We ran r2SCAN on TlYTe4 in I4/mcm and found that its calculated density is 6.54 g/cm^3, its energy relative to competing phases is 21 meV atom⁻¹ and its cohesion energy is 3.37 eV per atom.